First-principles data

BEEF-vdW predicts that the (010) face of PtTiSi₂ (space group Pmn2₁) (5.6 Å slab) has a theoretical electronic band gap of 0.00 eV.

HSE06 predicts that Nb2TiVO8 (space group Cmmm) has a theoretical electronic band gap of 0.00 eV.

HSE12 gives Zn₆Hg₂SeSTe₆ (space group Cm) a theoretical electronic band gap of 1.29 eV.

HSE06 predicts that the (010) face of Ti₂ScN₂ (space group Immm) (6.2 Å slab) has a theoretical electronic band gap of 0.00 eV.

PBEsol+DMFT predicts that the (100) face of Ni₂SmSb₂ (space group P4/nmm) (4.4 Å slab) (remark: not the ground state; 4f levels left out) has a theoretical electronic band gap of 0.00 eV.

HSE06 predicts that the (010) face of AlIn₄P₄Sb (space group Imm2) (8.4 Å slab) has a theoretical electronic band gap of 1.19 eV.

HSE06 predicts that AgRbO₂ (space group Cmcm) has a theoretical electronic band gap of 2.74 eV.

HSE06 predicts that the (100) face of AlZnCa₆ (space group I4/mmm) (7.9 Å slab) has a theoretical electronic band gap of 0.00 eV.

HSE06 gives Ru6Pt (space group C2/m) a theoretical electronic band gap of 0.00 eV.

BEEF-vdW gives NiPtTa₄ (space group P4/mcc) a theoretical electronic band gap of 0.00 eV.

HSE06 predicts that Al₄Sc₂As₅Se (space group C2) has a theoretical electronic band gap of 0.00 eV.

r²SCAN gives a (11-20) film of CaCu2Al (about 10 Å thick, with Si for the outermost Al) a theoretical electronic band gap of 0.00 eV.